Computed values

According to GGA-PBE, FeVSi₂ [P2₁, no. 4] has a mean density of states in a window of roughly ±0.2 eV centred on E_F of 0.820 states/eV per atom. According to DFT-LDA, TiAlO₃ [R3c, no. 161] has a mean density of states in a window of roughly ±0.2 eV centred on E_F of 0.512 states/eV per atom, an electron spin polarization in an energy window around E_F of 83.63 % and a largest local magnetic moment (spin contribution) of 0.856 Bohr magnetons. According to GGA-PBE, Y₄PSe₃ [Pm3̄m, no. 221] (on the lattice of Y4PTe3) has a G_Hill of 26.08 GPa, a VRH-averaged elastic modulus E of 63.57 GPa, a c11 of 84.97 GPa, a c12 of 14.01 GPa and a c44 of 21.19 GPa. According to GGA-PBE, Ta2NbMoCo8 [P3m1] has a cell volume per atom of 12.6 Å³ per atom. According to GGA-PBE, MnP-type nickel monosilicide has a mean density of states in a window of roughly ±0.4 eV centred on E_F of 0.269 states/eV per atom. At the PBE+SOC level, AuCu3-type ScPd₃ shows a mean density of states in a window of roughly ±0.2 eV centred on E_F of 0.645 states/eV per atom and a mean Fermi speed of 3.689 10⁵ m/s. At the r²SCAN+rVV10 level, MgZnSSe [P3m1, no. 156] (on the lattice of CdZnSSe) shows a direction-averaged hole mass m_h (harmonic mean) of 0.454 mₑ. According to GGA-PBEsol, ZnV₂O₆ (zinc metavanadate) [C2, no. 5] (+2.25% biaxial strain in the (001) plane, other dimensions held) (remark: doubtful) has a direction-averaged hole mass m_h (harmonic mean) of 2.446 mₑ.